- BaNH (Pnna): HSE06 heat of formation -0.55 eV atom⁻¹ [measured: BaNH (Fm-3m): formation enthalpy = -53.8 kcal/mol, or -0.778 eV/atom (298 K)]
- tetragonal ZrGaAl2 (221) (P4/mmm, no. 123): GGA-PBEsol surface energy 1.31 J m-2
- triclinic K5AgPb3I12 (P1, no. 1): HSEsol volume 45.7 A^3/atom
- RhPdBi2 (P-3m1): r2SCAN+rVV10 modulus of rigidity (G) 35 GPa, modulus of elasticity in tension 94 GPa
- monoclinic Tl2GeO3 (C2/c, no. 15): HSE06 heat of formation -1.20 eV atom⁻¹
- cubic Ti3ON3 (I-43m, no. 217): r²SCAN modulus of rigidity (G) 126 GPa, modulus of elasticity in tension 305 GPa
- needle-like SrHfSe3: r²SCAN net magnetic moment μ 0.00 μB per atom
- monoclinic CuVO2 (001) (C2/m, no. 12), on: cation: r2SCAN+U CO adsorption energy at a metal or metalloid cation site -1.70 eV
- KBa2CrTa2O9 (P-3m1), (01-12) surface, slab: large: the study of adsorption in HSE06 (starting from r2SCAN's structures) adsorption energy E_ads of CO calculated with the HSE06 hybrid functional -0.33 eV
- orthorhombic Cu8P2S5 (Pmn2_1, no. 31): HSE06 computed minimum direct energy gap 1.05 eV
- TiSn4Ge3O12 (P-1): r²SCAN K0 35 GPa
- Li4Cu2AsP (Pmn21): DD-r2SCANH with spin-orbit coupling Eg^dir − Eg (DD-r2SCANH) 0.40 eV
- orthorhombic B6AsP5 (C222, no. 21): an optimally tuned hybrid (PBE-based) tuned short-range Fock exchange fraction α 22.6 %, spread of the Wannier function used for tuning 2.79 Å²
- tetragonal BaMgGa2 (I4_1/amd, no. 141): r2SCAN+rVV10 crystallographic density Dx 4.05 g/cc, decomposition energy (negative if stable) 268 meV/atom, cohesive energy per atom 2.72 eV atom⁻¹, density of states at the Fermi level 0.37 per eV per atom
- tetragonal Gd2Al2Si3O12 (I4_1/acd, no. 142): r²SCAN volume 10.9 A^3/atom
- orthorhombic Mn4Rh3Te4 (Pmm2, no. 25): r²SCAN (remark: the magnetic order is undecided) net magnetic moment μ 0.83 μB per atom
- monoclinic CoSeO3·H2O (P2_1/c, no. 14): r2SCAN+U+rVV10 crystallographic density Dx 3.93 g/cc, decomposition energy (negative if stable) 8 meV/atom
- orthorhombic Ni7GeN (Pmma, no. 51): r²SCAN volume 10.7 A^3/atom
- Zr6Sn2C (P21/c), (100) surface: r²SCAN vacuum work function 3.70 eV
- cubic KBaZrNbO6 (F-43m, no. 216): r²SCAN Eb (hydrogenic donor) 0.9 meV, donor Bohr radius 56.1 Å, static dielectric constant for point-charge screening 135.9
- rhombohedral Hg2In8SnSe3S13 (R3m, no. 160): r2SCAN+rVV10 volume 23.7 A^3/atom
- Zr3Co11Cd2B2 (R-3m): r²SCAN volume 12.6 A^3/atom
- tetragonal Ni(BF4)F (110) (I-4, no. 82): r2SCAN+U surface energy 0.36 J m-2
- orthorhombic Hf6N (Pmma, no. 51): r²SCAN heat of formation -0.59 eV atom⁻¹